First-principles data

1. low-cristobalite SiO₂ (101) facet terminated by single silanols at 4.9/nm², C atom (in a molecule with no bond to the surface; bonded to 3 H and Si; one of 3 alike) of intact adsorbed SiMe3(OH), adsorbed at an areal density of 0.61/nm²: HSE06 ΔSCF on r²SCAN+rVV10 geometries (remark: not checked against measurements) core-level C 1s binding-energy shift (relative to C bonded to 3 H and Si in gaseous SiMe3(OH)) 0.10 eV